{"formula": "Mn8Ge", "sg": "I4/mmm, no. 139", "xc": "PET-OMat-S (machine-learned potential)", "volume [Å³/atom]": 11.2}
{"formula": "WMo2TiSe8", "sg": "P3m1", "case": "+3.6% uniaxial strain along [11-20], other dimensions held", "xc": "HSE06+D3(BJ)", "calculated electronic band gap [eV]": 0.00}
{"formula": "MnPdP", "sg": "P-62m, no. 189", "xc": "r²SCAN", "remark": "not the ground state", "density [g/cm3]": 7.290, "average nearest-neighbor distance [Å]": 2.472, "length of lattice vector a [Å]": 6.416, "c-axis lattice parameter [Å]": 3.686, "⟨d_NN⟩ (Pd site, 4-fold coordination) [Å]": 2.448}
{"formula": "LuF3", "sg": "P6_3/mmc, no. 194", "xc": "GGA-PBEsol", "m_e* [m_0]": 0.44}
{"formula": "CuO", "sg": "C2/m", "xc": "r²SCAN", "remark": "doubtful", "length of lattice vector a [Å]": 5.615, "average nearest-neighbor distance [Å]": 1.914}
{"formula": "Ba2CaCu2Tl2O8", "sg": "I4/mmm, no. 139", "case": "uniaxial strain ε = +1.6% along [100]", "xc": "PBEsol+DMFT", "maximum dynamically screened moment of a d shell in the paramagnetic state [μ_B]": 0.137, "largest instantaneous d-electron local moment [μ_B]": 0.732, "ratio of the quasiparticle effective mass to the band mass": 1.464}
{"formula": "Ru2Mo2Si3Ge", "sg": "P4mm, no. 99", "xc": "r²SCAN", "density of states within about 0.2 eV of the Fermi energy [states/eV per atom]": 0.604}
{"formula": "C8H8BrNO2", "sg": "P2_1, no. 4", "case": "pressure: 1 GPa", "xc": "r²SCAN+D3(BJ)-ATM", "calculated electronic band gap [eV]": 2.58}
{"formula": "V2ZrTaW4Si4", "sg": "Amm2, no. 38", "xc": "PET-MAD-S 1.6 (machine-learned potential)", "G_VRH [GPa]": 116.9, "Hill Young's modulus E_H [GPa]": 295.6, "isotropic Poisson ratio (VRH)": 0.264, "polycrystalline longitudinal sound velocity [km/s]": 5.636, "speed of sound (shear waves, polycrystal) [km/s]": 3.190, "Debye temperature from elastic wave velocities [K]": 431.0}
{"formula": "In3Ga5Se5S3", "sg": "P3m1, no. 156", "xc": "r²SCAN+D4", "calculated electronic band gap [eV]": 1.25}
{"formula": "Ca3V2O7", "sg": "I4/mmm, no. 139", "xc": "CHGNet 0.3.0 (machine-learned potential)", "volume [Å³/atom]": 12.0}
{"formula": "W3MoS8", "sg": "Imm2", "case": "at 8 GPa", "xc": "DFT-LDA", "orientationally averaged effective hole mass (harmonic average) [m_0]": 0.469}
{"formula": "Ge2TeS3", "sg": "C2, no. 5", "case": "uniaxial strain ε = -0.5% along [010]", "xc": "HSEsol", "calculated electronic band gap [eV]": 2.52}
{"formula": "Cr2GaN", "sg": "R3m, no. 160", "case": "collinear AFM, moments changing sign from one (11-20) plane to the next", "xc": "vdW-DF-C09", "remark": "doubtful: it includes the strain energy of another functional's geometry", "energy difference ΔE relative to the ferromagnetically initialised solution [meV per Cr atom]": -37.36}
{"formula": "PbN3I", "sg": "P21/m", "xc": "evGW0@PBEsol", "lowest photon energy hν with α ≥ 10 μm⁻¹ [eV]": 3.642, "reflectance (589 nm) [%]": 19.04, "refractive index at 589 nm": 2.549, "extinction coefficient at 589 nm": 0.000, "refractive index at 193 nm": 1.419, "extinction coefficient at 193 nm": 1.902}
{"formula": "Hf4Ru5Li", "sg": "P4/mmm, no. 123", "case": "same cell size and shape as Hf4Ru5Zn", "xc": "GGA-PBEsol", "elastic tensor component C44 [GPa]": 51.85, "isotropic Poisson ratio (VRH)": 0.310, "polycrystalline longitudinal sound velocity [km/s]": 4.646, "speed of sound (shear waves, polycrystal) [km/s]": 2.438, "Debye temperature from elastic wave velocities [K]": 323.1}